vdW-DF3-opt2 run on tetragonal Zr2TaRh(1 1 0) (space group P4/mmm), slab thickness = 7.0 Å finished: work function φ = 4.26 eV
r2SCAN meta-GGA run on monoclinic RhAu2Bi4 (space group C2/m), Bi(Rh)× center, 28-atom supercell, referenced to the pure elements finished: formation enthalpy = 1.86 eV
HISS run on Sn2S3, V(S)× center (4-fold site) in a sheet, simulation box of 30 atoms finished: ionisation energy = 5.73 eV
DFT (PBEsol) run on ScIrCoB2 (space group I-4m2), neutral Co vacancy, 25-atom cell, from the pure elements finished: formation enthalpy = 2.33 eV
WC run on Ti2NiAl3, (10-10)-oriented film, film thickness ~9 Å, plane indexed on the ordered lattice finished: density of electronic states g(E) within roughly 0.2 eV on either side of the Fermi level = 1.005 states/eV per atom, spin polarisation in the vicinity of the Fermi level = -4.85 %, largest local magnetic moment (spin contribution) = 0.568 Bohr magnetons
HSE06 hybrid DFT run on orthorhombic ZrSi2 (space group Cmcm), Fe(Si) center (next to 2 Si and 6 Zr), substitution level 1/36 finished: density of electronic states g(E) within roughly 0.4 eV on either side of the Fermi level = 0.177 states/eV per atom, spin polarisation in the vicinity of the Fermi level = 0.36 %, net μ_spin per cell = 3.561 Bohr magnetons, largest local magnetic moment (spin contribution) = 3.164 Bohr magnetons
r2SCAN meta-GGA run on triclinic In6NP2As3 (space group P1), V(In)× center (site 2 of 6), 24-atom supercell, referenced to the pure elements finished: formation enthalpy = 4.05 eV
vdW-DF-C09 run on trigonal Mg3Y3IrAgCu (space group P3), V(Mg)× center, 27-atom supercell, referenced to the pure elements (remark: doubtful: it includes the strain energy of another functional's geometry) finished: formation enthalpy = 1.81 eV
DFT (PBEsol) run on AlB2-type HfB2 (space group P6/mmm), Fe substituting for Hf, 1 in 8 (remark: doubtful) finished: substitution energy = 4.03 eV
r2SCAN meta-GGA run on orthorhombic Al2GeO5 (space group Cmcm) finished: average volume per atom = 9.9 A^3/atom
HSE06 hybrid DFT run on GeBi4Te7 (space group P-3m1, trigonal), Ir substituting for Bi (site 2 of 2), 1 in 12 finished: calculated maximum gap around the Fermi energy = 0.916 eV, calculated E_gap (HOMO-LUMO) = 0.916 eV [measured: undoped GeBi4Te7 (P-3m1): band gap 0.21 eV (electrical resistivity)]
mBEEF run on tetragonal Rh2AuIn (space group P4/mmm), V(Rh)× center, 32-atom supercell, referenced to the pure elements (remark: doubtful: it includes the strain energy of another functional's geometry) finished: formation enthalpy = 0.01 eV